First-principles data

BaTeO3 [P21/m]
functional: HSE06
ε_∞: 3.45
lowest zone-center optical phonon frequency: 45 cm^-1
maximum zone-center phonon frequency with LO-TO splitting: 783 cm^-1